At the r²SCAN+rVV10 level, a nanosheet of h-boron nitride (thickness of 5 layers) shows a cleavage energy E_cl of 0.4 J/m2. At the rVV10 level, a nanosheet of monoclinic PdTeO3 (space group P2_1/m, monoclinic) (1 layer thick) shows a cleavage energy E_cl of 0.9 J/m2. At the rVV10 level, a nanosheet of monoclinic ZrSSe (space group P2/m, monoclinic) (thickness of 3 layers) shows a cleavage energy E_cl of 0.4 J/m2. At the r²SCAN+rVV10 level, a nanosheet of rhombohedral germanium telluride (space group R-3m, rhombohedral) (thickness of 4 layers) shows a cleavage energy E_cl of 0.3 J/m2. According to rVV10, a sheet of CuI (space group P-3m1) (3 layers) has a cleavage energy E_cl of 0.3 J/m2. According to r²SCAN+D3(BJ), a nanosheet of trigonal SnP2O6F2 (space group P-3, trigonal) (1 layer thick) has a cleavage energy E_cl of 0.2 J/m2. At the PET-MAD-S 1.6+D3(BJ) (machine-learned potential) level, a nanosheet of monoclinic NbTeI3 (space group P2/c, monoclinic) (thickness of 2 layers) shows a cleavage energy E_cl of 0.3 J/m2. At the rVV10 level, a nanosheet of monoclinic manganese tin sulfide Mn2SnS6 (space group C2/m, monoclinic) (1 layer thick) shows a cleavage energy E_cl of 0.4 J/m2.